When SrCaTeO5 in P1, no. 1 is calculated with PET-OMat-S (machine-learned potential), the lowest zone-centre optic mode frequency (negative when imaginary) is 98.99 1/cm.

We ran DFT-PBEsol on Ba3ScO in Pm-3m and found that its lowest zone-centre optic mode frequency (negative when imaginary) is 58.29 1/cm.